Computed values

| formula | symmetry | case | theory | remark | result |
|---|---|---|---|---|---|
| LaP₆Si₂ | Cmc2₁ | Se atom occupying a P lattice site, crystallographic site 8b, atomic coordinates (0.21, 0.12, 0.04) | r²SCAN with HSE06 band edges | - | transition level above valence band (+1/-1) 1.18 eV; transition level below conduction band (+1/-1) 0.28 eV |
| AlAs | - | Be atom occupying an Al lattice site complexed with interstitial H | DFT (r2SCAN) | Be_Al–H_i(-2) is lower with its parts further apart | transition level above valence band (0/-2) 1.48 eV |
| DyKS₂ | R-3m | Co atom occupying a Dy lattice site | hybrid DFT (HSE06) | 4f levels left out | transition level above valence band (+3/+2) 0.16 eV; transition level below conduction band (+3/+2) 3.05 eV; transition level above valence band (+2/+1) 0.26 eV; transition level below conduction band (+2/+1) 2.95 eV; transition level above valence band (-1/-2) 3.12 eV; transition level below conduction band (-1/-2) 0.10 eV |
| BaNbO₆Sb | P-31c | Sb vacancy | hybrid DFT (HSE06) | - | transition level above valence band (-3/-5) 3.50 eV; transition level below conduction band (-3/-5) 0.71 eV |
| C3H3InO6 | P63 | F on O's site, site 6c at 0.02 0.58 0.76 | hybrid DFT (HSE06) | further charges may be stable | transition level above valence band (+1/-1) 3.98 eV; transition level below conduction band (+1/-1) 2.82 eV |
| InO₆RhSr₃ | R-3c | interstitial H | hybrid DFT (HSE06) | further charges may be stable | transition level above valence band (+1/-1) 2.34 eV; transition level below conduction band (+1/-1) 0.98 eV |
| CsErSe₃Zn | Cmcm | F atom occupying a Se lattice site, on the 8f position with (x, y, z) = (0, 0.38, 0.56) | hybrid DFT (HSE06) | 4f levels left out | transition level above valence band (+1/-1) 2.24 eV; transition level below conduction band (+1/-1) 0.81 eV |
| rhombohedral LiNbO₃ | R3c | Sn atom occupying a Nb lattice site | DD-RSH-CAM | further charges may be stable | transition level above valence band (+3/0) 1.91 eV; transition level below conduction band (+3/0) 4.30 eV; transition level above valence band (0/-1) 2.04 eV; transition level below conduction band (0/-1) 4.17 eV |
| Ta4Co5As5 | I-4 | interstitial H | hybrid DFT (HSE06) | - | transition level above valence band (+1/-1) 1.55 eV; transition level below conduction band (+1/-1) 0.34 eV |
| O₄ScTa | Pnc2 | interstitial H | r²SCAN with HSE06 band edges | further charges may be stable | transition level above valence band (+1/-1) 4.59 eV; transition level below conduction band (+1/-1) 0.65 eV |
| Ge | - | P at a substitutional site complexed with P at a substitutional site | DFT (r2SCAN) | - | transition level above valence band (+2/+1) 0.00 eV; transition level above valence band (+1/0) 0.21 eV |
| O₆Sc₃Y | P2₁/m | Co atom occupying a Sc lattice site, crystallographic site 2e, x/a = 0.17, y/b = 0.25, z/c = 0.59 | r²SCAN with HSE06 band edges | - | transition level above valence band (+2/+1) 0.40 eV; transition level below conduction band (+2/+1) 3.87 eV; transition level above valence band (+1/0) 1.14 eV; transition level below conduction band (+1/0) 3.13 eV; transition level above valence band (0/-1) 2.07 eV; transition level below conduction band (0/-1) 2.20 eV |
| Ca₃N₃V | Cmcm | N vacancy, 8g site at (0.19, 0.62, 0.25) | r²SCAN with HSE06 band edges | - | transition level above valence band (+2/+1) 0.31 eV; transition level below conduction band (+2/+1) 1.58 eV; transition level above valence band (+1/0) 1.20 eV; transition level below conduction band (+1/0) 0.69 eV |
| titanite-type AlCaO₅Ta | - | Si atom occupying an Al lattice site | r²SCAN with HSE06 band edges | further charges may be stable | transition level above valence band (+1/0) 4.82 eV; transition level below conduction band (+1/0) 0.73 eV |
| forsterite (Mg2SiO4) | Pnma | Si on Mg's site, site 4c at 0.22 0.25 0.49 | r²SCAN with HSE06 band edges | further charges may be stable | transition level above valence band (+2/0) 4.94 eV; transition level below conduction band (+2/0) 1.76 eV |
| wurtzite GaN | P63mc | B on Ga's site next to Fe on Ga's site | DFT (r2SCAN) | - | transition level above valence band (+1/0) 0.08 eV; transition level above valence band (0/-1) 2.35 eV |
| cubic O₃Sc₂ | - | interstitial Si | DD-RSH-CAM | - | transition level above valence band (+4/+2) 4.71 eV; transition level below conduction band (+4/+2) 2.57 eV; transition level above valence band (+2/0) 5.44 eV; transition level below conduction band (+2/0) 1.85 eV; transition level above valence band (0/-2) 6.03 eV; transition level below conduction band (0/-2) 1.26 eV |
| Ag3Cu3P2S8 | P1 | Ho on Ag's site, site 1a at 0.48 0.3 0.49 | r²SCAN with HSE06 band edges | 4f levels left out | transition level above valence band (+2/+1) 1.15 eV; transition level below conduction band (+2/+1) 1.19 eV; transition level above valence band (+1/0) 1.21 eV; transition level below conduction band (+1/0) 1.12 eV; transition level above valence band (0/-2) 2.10 eV; transition level below conduction band (0/-2) 0.23 eV |
| β-GaSe | P6₃/mmc | F atom occupying a Se lattice site | r²SCAN+rVV10 with HSE06 band edges | - | transition level above valence band (+1/0) 0.75 eV; transition level below conduction band (+1/0) 1.13 eV; transition level above valence band (0/-1) 0.83 eV; transition level below conduction band (0/-1) 1.05 eV |
| Hg₂P₂Se₆ | C2/c | I atom occupying a Se lattice site, on the 8f position with (x, y, z) = (0.21, 0.11, 0.16) | r²SCAN+rVV10 with HSE06 band edges | further charges may be stable | transition level above valence band (+1/-1) 1.32 eV; transition level below conduction band (+1/-1) 0.57 eV |
| O₈PbSe₂U | Pmc2₁ | interstitial H | r²SCAN with HSE06 band edges | - | transition level above valence band (+1/0) 1.89 eV; transition level below conduction band (+1/0) 1.66 eV |
| K2Zn(H2P2O7)2·2H2O | P-1 | Li on Zn's site | hybrid DFT (HSE06) | - | transition level above valence band (+1/-1) 1.32 eV; transition level below conduction band (+1/-1) 5.81 eV |
| AgAl₂CuTe₄ | I-42m | N atom occupying a Te lattice site | DD-RSH-CAM | - | transition level above valence band (0/-1) 0.07 eV; transition level below conduction band (0/-1) 1.73 eV |
| ordered Ga₀.₂₅Al₀.₇₅N | P-43m | N vacancy | DD-RSH-CAM | - | transition level above valence band (+3/+2) 1.12 eV; transition level below conduction band (+3/+2) 4.37 eV; transition level above valence band (+2/+1) 1.38 eV; transition level below conduction band (+2/+1) 4.11 eV; transition level above valence band (+1/0) 4.52 eV; transition level below conduction band (+1/0) 0.97 eV |
| GeMgSb₂ | I-42d | Li atom occupying a Mg lattice site | hybrid DFT (HSE06) | - | transition level above valence band (0/-1) 0.02 eV; transition level below conduction band (0/-1) 0.98 eV |
| double perovskite CaMoO₆Sr₂ | - | interstitial H | r²SCAN with HSE06 band edges | further charges may be stable | transition level above valence band (+1/0) 3.09 eV; transition level below conduction band (+1/0) 0.70 eV |
| In₆O₁₂Te | R-3 | In self-interstitial | DD-RSH-CAM | further charges may be stable | transition level above valence band (+3/+2) 3.82 eV; transition level below conduction band (+3/+2) 0.12 eV; transition level above valence band (+2/+1) 3.89 eV; transition level below conduction band (+2/+1) 0.06 eV; transition level above valence band (+1/0) 3.93 eV; transition level below conduction band (+1/0) 0.01 eV |
| C₇H₁₄ClN₁₀NdO₆ | P-1 | H vacancy, Wyckoff position 2i (0.48, 0.34, 0.74) | DD-RSH-CAM | 4f levels left out | transition level above valence band (+1/0) 0.12 eV; transition level below conduction band (+1/0) 7.36 eV; transition level above valence band (0/-1) 3.38 eV; transition level below conduction band (0/-1) 4.10 eV |
| ScGa7N8 | Cm | N vacancy, site 2a at 0.76 0 0.65 | r²SCAN with HSE06 band edges | further charges may be stable | transition level above valence band (+3/+2) 0.42 eV; transition level below conduction band (+3/+2) 2.96 eV; transition level above valence band (+2/+1) 0.70 eV; transition level below conduction band (+2/+1) 2.68 eV; transition level above valence band (+1/0) 2.82 eV; transition level below conduction band (+1/0) 0.57 eV |
| AsCuMg | P4/nmm | Cu vacancy | hybrid DFT (HSE06) | - | transition level above valence band (0/-1) 0.00 eV; transition level below conduction band (0/-1) 0.23 eV |
| Ga₃O₇V | R3m | O vacancy, crystallographic site 9b, atomic coordinates (0.2, 0.8, 0.77) | DD-RSH-CAM | further charges may be stable; The perfect crystal gains by a distortion that a defect or a carrier set off in another calculation, so it is probably unstable at 0 K, and these numbers are for the undistorted form | transition level above valence band (+2/+1) 3.31 eV; transition level below conduction band (+2/+1) 3.42 eV |
| Ag₄O₄Si | P4₂/n | O self-interstitial | r²SCAN with HSE06 band edges | - | transition level above valence band (0/-1) 1.42 eV; transition level below conduction band (0/-1) 0.43 eV |